Crystal	Space group	Method	DOS at EF [per eV per atom]
YRb2Te3O12	R-3m	r²SCAN	0.33
Hg3Au2Ca2	Cmmm	r²SCAN	0.35
CaP3 (calcium triphosphide)	C2/m	r²SCAN	0.013
Y5SrS6	C2/m	r²SCAN	0.40
Cu6Ni6Sr	Immm	r²SCAN	0.62
SnGaZnSb3	Imm2	r²SCAN+rVV10	0.003
ScSe (scandium monoselenide)	Cmcm	r²SCAN+rVV10	0.43
YLa2Sb3	P-3m1	r²SCAN+rVV10	0.095